Calculated properties

* PdPtAu$_2$ in P$\bar{6}$m2: DFT (LDA) density of states within about 0.2 eV of the Fermi level 0.553 states/eV per atom, mean Fermi velocity 6.262 10⁵ m/s
* ZrTiNbN$_3$ in P3m1, shear strain of +1.8% between the [11$\bar{2}$0] and [0001] directions: DFT-PBEsol density of states within about 0.2 eV of the Fermi level 0.396 states/eV per atom, energy relative to the unstrained cell 2.155 meV/atom, shear stress 3.762 GPa
* C15 CaPd$_2$ in Fd$\bar{3}$m: DFT-PBEsol density of states within about 0.2 eV of the Fermi level 0.577 states/eV per atom
* YLaCo$_2$Si$_2$ in P4mm, under 4 GPa: DFT-PBEsol density of states within about 0.2 eV of the Fermi level 0.769 states/eV per atom
* ZrW3TiC5 in R3m, at 3 GPa: DFT-PBEsol density of states within about 0.2 eV of the Fermi level 0.429 states/eV per atom
* TiMoAl$_6$ in P4/mmm, -1.2% equibiaxial strain in (001): DFT-PBEsol density of states within about 0.2 eV of the Fermi level 0.336 states/eV per atom, energy relative to the unstrained cell 4.608 meV/atom, mean in-plane stress, positive in tension -3.961 GPa
* WReS$_3$Se, freestanding sheet: DFT (r2SCAN) density of states within about 0.2 eV of the Fermi level 0.511 states/eV per atom
* CuSn$_2$ZnO$_4$ in P4mm, under 1.5 GPa: PBE+D3(BJ) density of states within about 0.2 eV of the Fermi level 0.227 states/eV per atom